Computed values

scalar-relativistic PBE0 predicts that a neutral Be atom interacting with a neutral S atom in vacuum (lowest electronic state found, classical scattering, repulsive part of the potential, vs. center-of-mass energy) (remark: not checked against measurements) has a transport cross section at 100 eV of 1.67 Å², a transport cross section at 300 eV of 0.791 Å², a transport cross section at 1000 eV of 0.311 Å² and a transport cross section at 3000 eV of 0.104 Å².
scalar-relativistic PBE0 gives a neutral C atom interacting with a neutral Re atom in vacuum (lowest state found, referenced to the free atoms) (remark: not checked against measurements; lacks spin-orbit coupling, which matters here) an interaction energy ΔE_int at 0.8 Å of 124.0 eV, an interaction energy ΔE_int at 0.9 Å of 70.28 eV, an interaction energy ΔE_int at 1 Å of 38.43 eV, an interaction energy ΔE_int at 1.1 Å of 19.42 eV, an interaction energy ΔE_int at 1.2 Å of 8.050 eV and an interaction energy ΔE_int at 1.3 Å of 1.271 eV.